At the DFT (r2SCAN) level, an O atom (bonded to 2 In and 1 Ga; to 1 In, 1 Ga and 1 Zn without the defect; 2.98 Å from the defect) at an O vacancy holding one H (charge +1; as H on metal; the missing O was bonded to 2 In and 1 Zn; nearest metals Zn at 2.1 Å, In at 2.1 Å, In at 2.1 Å, Ga at 3.0 Å and Zn at 3.5 Å) in a-InGaZnO4 cooled at a rate of 3 × 10¹² K/s (remark: such values missed their lab check; a learned potential made the glass) shows a ¹⁷O quadrupolar coupling constant C_Q of 5.51 MHz and a quadrupolar asymmetry of 0.03.